We ran TM on CuMgSTe in Cc (remark: doubtful: it includes the strain energy of another functional's geometry) and found that its ΔE$_{mix}$ vs. I-42d Cu$_2$STe and I-42d Mg$_2$STe is 77.46 meV per atom. We ran r2SCAN meta-GGA on Cu$_3$MgS$_2$Te$_2$ in C2 (remark: doubtful: it includes the strain energy of another functional's geometry) and found that its ΔE$_{mix}$ vs. I-42d Cu$_2$STe and I-42d Mg$_2$STe is 54.34 meV per atom.